Calculated properties

DFT (r2SCAN) run on monoclinic As1 Cd2 P3 Si2 in No. 5 finished: static dielectric constant = 12.5
DFT (PBEsol) run on Zn4Sb2IBr in I-4 (remark: doubtful) finished: static dielectric constant = 15.3